According to HSEsol, the (10$\bar{1}$0) surface of Y$_{3}$CBi (space group P6$_{3}$/mmc) (d$_{slab}$ = 11.7 Å) has an electron work function of 3.5 eV. At the HSE06 level, the (11-20) surface of Sc2AsS (space group R-3m) (9.3 Å film) shows an electron work function of 3.2 eV. At the BEEF-vdW level, the (100) surface of PtZnCaGe$_{2}$ (space group I$\bar{4}$m2) (d$_{slab}$ = 8.3 Å) shows an electron work function of 4.1 eV. According to LDA, the (11$\bar{2}$0) surface of In$_{2}$CuNi$_{2}$ (space group P3m1) (d$_{slab}$ = 8.4 Å) has an electron work function of 4.6 eV. According to r2SCAN, a (101) film of Hf3Si2 (about 8 Å thick, with Ti for the outermost Hf) has an electron work function of 3.9 eV. According to r2SCAN, a (100)-oriented film of Al$_{2}$Ir$_{2}$La (about 8 Å thick, orientation given in the ordered crystal's axes, with gallium in place of the outermost aluminum) has an electron work function of 3.9 eV. At the r2SCAN level, the (110) surface of ZnIr$_{2}$V (space group P4/mmm) (d$_{slab}$ = 9.9 Å) shows an electron work function of 5.0 eV. At the TASK level, the (001) surface of IrSbP (space group P21/c) (8.6 Å film) shows an electron work function of 4.6 eV. According to HSEsol+SOC, a (100)-oriented film of In$_{2}$Hf$_{5}$ (approx. thickness: 13 Å, orientation: {211} (parent cubic basis), substitution: Zr for outermost Hf) has an electron work function of 3.7 eV. At the PBEsol level, the (11-20) surface of LaYAsSb (space group R3m) (10.8 Å film) shows an electron work function of 3.8 eV. According to HSE06, a (001)-oriented film of InAgSr$_{3}$ (approximately 11 Å in thickness, {110}-oriented with respect to the parent tetragonal axes) has an electron work function of 2.9 eV. According to PBEsol, the (001) surface of VW (space group Fd-3m) (12.2 Å film) has an electron work function of 3.9 eV. According to mBEEF, the (100) surface of SrMgPdSi2 (space group I-4m2) (8.5 Å film) has an electron work function of 3.6 eV. According to HSE06, the (010) surface of Cu$_{5}$Sb (space group C2/m) (d$_{slab}$ = 3.7 Å) (remark: doubtful) has an electron work function of 4.1 eV. At the r2SCAN level, a (001)-oriented film of HfSi (approx. thickness 8 Å, Pt instead of the outermost Hf) shows an electron work function of 4.9 eV. According to mBEEF, the (110) surface of SnAuAg (space group F$\bar{4}$3m) (d$_{slab}$ = 9.0 Å) has an electron work function of 4.6 eV. According to r2SCAN+D3(BJ), a neutral vacancy on the Te sublattice ($\mathrm{v_{Te}}$) (next to 1 Pt and 2 V) in a sheet of V$_{2}$PtTe$_{6}$ (supercell of 27 atoms) has an electron work function of 4.9 eV. At the r2SCAN level, the (100) surface of GaAu$_{2}$BaGe (space group P4/nmm) (d$_{slab}$ = 4.6 Å) (remark: doubtful) shows an electron work function of 2.9 eV. According to rVV10, a 2D sheet of FeTaTe$_{2}$ (space group P3m1) (2-layer stack) has an electron work function of 4.5 eV. At the BEEF-vdW level, the (010) surface of Co$_{3}$Si (space group Cmcm) (d$_{slab}$ = 3.7 Å) shows an electron work function of 4.9 eV. At the PBEsol level, the (101) surface of Mn$_{3}$B$_{2}$ (space group P4/mbm) (d$_{slab}$ = 5.1 Å) shows an electron work function of 4.3 eV. According to BLYP, the (001) surface of Ga$_{2}$Os (space group Fddd) (d$_{slab}$ = 4.3 Å) has an electron work function of 4.1 eV. According to LDA, the (100) surface of InRh$_{2}$Np$_{2}$ (space group P4/mbm) (d$_{slab}$ = 7.5 Å) has an electron work function of 3.5 eV. According to r2SCAN, a (110)-oriented film of ZnCaBa (approx. thickness 11 Å, Sr instead of the outermost Ba) has an electron work function of 2.8 eV.